First-principles data

Q: What does r2SCAN give for the (100) surface plane of magnesium iridium silicide (Mg₂IrSi₂) (space group P4/mbm, tetragonal) (12.4 Å film)?
A: The density of states within about 0.2 eV of the Fermi energy is 0.399 states/eV per atom.

Q: What does r2SCAN give for ordered Sn₀.₇₅Ge₀.₂₅Te₀.₃₇₅Se₀.₆₂₅ (space group I4/mmm, tetragonal)?
A: The ΔH_f is -0.25 eV/atom.

Q: What does r2SCAN+rVV10 give for Ir substituting for Se (site 1 of 2) in gamma-GaSe (space group R3m) (1 in 14)?
A: The cell length a is 3.778 Å, the unit cell dimension c is 22.37 Å, the average of the 3 shortest interatomic distances from the doping site is 2.388 Å and the relative variation of the volume per atom is -6.005 %.

Task: estimate the r2SCAN result for a substitutional Sn impurity at the Ga site (site 1 of 2) in gallium aluminum phosphide (Ga₄Al₃P₇) (space group Imm2, orthorhombic) (1 in 8).
Answer: substitutional energy 2.02 eV

Task: estimate the PBEsol+DMFT result for a neutral native S interstitial in NiSO₄ (space group Cmcm, orthorhombic) (48-atom cell) (remark: not the ground state).
Answer: largest lasting magnetic moment of any d shell in the paramagnetic regime 1.883 μB and largest equal-time local magnetic moment of any d shell 1.916 μB

Q: What does vdW-DF-cx give for the neutral I vacancy (next to 2 Ge) in Cs₂GeI₄ (space group I4/mmm, tetragonal) (35-atom cell) (remark: doubtful)?
A: The total magnetic moment per cell is 0.463 μB and the largest on-site spin moment is 0.085 μB.

Task: estimate the rVV10 result for a neutral Se-on-Al antisite in indium aluminum selenide (InAlSe₃) (space group Cmc2₁, orthorhombic) (30-atom cell).
Answer: total magnetic moment per cell 1 μB and largest on-site spin moment 0.289 μB

Task: estimate the vdW-DF2 result for the neutral Ti vacancy (site 3 of 3) in Ti-Cu-Al compound TiCu₂Al (space group P4mm, tetragonal) (48-atom cell, from the pure elements) (remark: doubtful: it includes the strain energy of another functional's geometry).
Answer: defect formation enthalpy ΔH_f 1.66 eV

Q: What does SG4 give for the neutral Ge vacancy (site 2 of 2) in strontium germanide (SrGe₂) (space group R3̄m, rhombohedral) (24-atom cell, Ge-rich) (remark: doubtful)?
A: The defect formation enthalpy ΔH_f is 0.91 eV.

Task: estimate the r2SCAN result for Mg₂Zn₃CdSe₄Te₂ (space group Cm, monoclinic).
Answer: crystal density 4.793 g/cm^3, average nearest-neighbor distance 2.536 Å, cell length a 22.01 Å, b 4.216 Å, unit cell dimension c 6.930 Å and β angle of the conventional unit cell 90.30 degrees

Q: What does PBEsol give for a substitutional In impurity at the Bi site (site 1 of 2) in calcium bismuth sulfide (Ca₈Bi₅S) (space group I4̄, tetragonal) (1 in 10)?
A: The density of states within about 0.4 eV of the Fermi energy is 0.298 states/eV per atom.

Task: estimate the PBEsol result for the (110) surface plane of Ti-Mo-Fe compound Ti₂MoFe (space group P4/mmm, tetragonal) (6.4 Å film).
Answer: work function φ 4.50 eV

Q: What does PBEsol give for the Ga₅N₂P₃ (100) surface (space group Imm2, orthorhombic) (5.4 Å film)?
A: The VBM depth below vacuum is 5.22 eV.

Q: What does HSE06 give for the (100) surface plane of iron rhodium germanide (FeRh₂Ge) (space group I4/mmm, tetragonal) (5.9 Å film) (remark: doubtful: it includes the strain energy of another functional's geometry)?
A: The surface energy γ is 1.91 J m-2.

Q: What does r2SCAN+D3(BJ)-ATM give for the Ca₂CdAsBi (010) surface (space group Cmc2₁, orthorhombic) (8.1 Å film)?
A: The CBM depth below vacuum is 2.18 eV.

Q: What does PBEsol give for barium indium phosphide (BaInP) (space group P4/nmm, tetragonal)?
A: The cell length a is 4.507 Å, the unit cell dimension c is 9.352 Å, the crystal density is 4.949 g/cm^3, the average nearest-neighbor distance is 2.706 Å and the Ba–neighbour distance averaged over the 5 closest atoms is 3.193 Å.

Task: estimate the LDA result for the ordered Mg₀.₆Zn₀.₄ (100) surface (space group Immm, orthorhombic) (8.8 Å film).
Answer: calculated energy gap 0.00 eV

Task: estimate the vdW-DF3-opt1 result for TiSi₂C₃ (space group P3m1, trigonal) (remark: doubtful: it includes the strain energy of another functional's geometry).
Answer: ΔH_f -0.18 eV/atom

Q: What does SG4 give for the neutral W vacancy (next to 8 W) in ordered W₀.₈₇₅Mo₀.₁₂₅ (space group Im3̄m, cubic) (32-atom cell, W-rich) (remark: doubtful: it includes the strain energy of another functional's geometry)?
A: The defect formation enthalpy ΔH_f is 3.84 eV.

Q: What does TM give for the (110) surface plane of Mo-Al compound MoAl₄ (space group I4/m, tetragonal) (9.3 Å film)?
A: The density of states within about 0.2 eV of the Fermi energy is 0.575 states/eV per atom.

Task: estimate the HSE06 result for the (101) surface plane of Y-Ru-Ga compound Y₅Ru₄Ga (space group P4/mmm, tetragonal) (13.3 Å film) (remark: doubtful: it includes the strain energy of another functional's geometry).
Answer: surface energy γ 1.77 J m-2

Task: estimate the PBEsol result for hafnium titanium chromium silicide (HfTiCrSi₂) (space group Cmmm, orthorhombic).
Answer: Ti–neighbour distance averaged over the 15 closest atoms 2.923 Å

Task: estimate the PBEsol result for Mg₄Sc₃TiRh₄Pt₄ (space group P4̄2m, tetragonal) (remark: doubtful: the cell and its end members may not have kept one structure).
Answer: energy of mixing ΔE_mix (reference states: MgScRhPt and MgTiRhPt, both in space group P4̄2m) -3.782 meV/atom

Q: What does PBEsol give for the neutral H interstitial in Sr₂Pd₆BSi (space group C2/m, monoclinic) (30-atom cell)?
A: The density of states within about 0.4 eV of the Fermi energy is 0.378 states/eV per atom.

Q: What does HSE06 give for Al₂Se₂Te (space group Immm, orthorhombic)?
A: The Hill shear modulus is 36.39 GPa, the E_Hill is 89.33 GPa, the Poisson's ratio (Hill) is 0.228, the aggregate compressional wave velocity V_P is 4.665 km/s, the v_t (polycrystal) is 2.771 km/s and the Debye temperature (elastic) is 317.6 K.

Q: What does PBEsol give for the (110) surface of Pt3S4Te2 (space group C2/m) (11.3 Å film)?
A: The surface energy γ is 1.11 J m-2.

Q: What does r2SCAN give for a substitutional Cu impurity at the Mn site in a sheet of HMnCl₃ (1 in 6) (remark: not the ground state)?
A: The cell length a is 3.620 Å, the b is 9.159 Å, the vertical height h between the lowest and highest atoms is 4.806 Å, the average of the 6 shortest interatomic distances from the doping site is 2.497 Å and the ΔA_atom/A_atom is -1.151 %.

Task: estimate the PBEsol result for calcium vanadium oxide (Ca₆VO₈) (space group I4/mmm, tetragonal).
Answer: spin polarisation in the vicinity of the Fermi level 98.74 % and largest on-site spin moment 0.834 μB

Q: What does MS-PBEl give for a neutral Co vacancy in Cr2Co (space group I4/mmm) (27-atom cell)?
A: The density of states within about 0.4 eV of the Fermi energy is 0.873 states/eV per atom.

Q: What does PBEsol give for a substitutional Mn impurity at the vanadium site in K₂H₂VOF₅ (space group C2/c, monoclinic) (1 in 4)?
A: The substitutional energy is 1.56 eV.

Task: estimate the PBEsol result for the (010) surface plane of iron palladium antimonide (FePdSb₄) (space group P2₁/c, monoclinic) (6.4 Å film) (remark: doubtful: the cells may differ in a second way, such as a distortion that only some of them made, so their differences needn't come from the stated change).
Answer: surface energy γ 0.79 J m-2

Q: What does PBEsol give for the Sc-Cu-Ag-Al compound Sc₂CuAg₃Al₆ (space group P6̄m2, hexagonal) (remark: doubtful: the cell and its end members may not have kept one structure)?
A: The energy of mixing ΔE_mix (reference states: ScCu₂Al₃ and ScAg₂Al₃, both in space group P6/mmm) is 8.031 meV/atom.